First-principles data

With VASP (HSE06, coarse mesh), we obtain for Ga₃InAs₄ under +1.7% strain a direct electron Auger coefficient Cn (log10) of -29.94 cm⁶/s, a log₁₀ C_p (direct Auger) of -27.86 cm⁶/s and a lowest X- or L-valley energy relative to the Γ conduction-band minimum of 0.590 eV.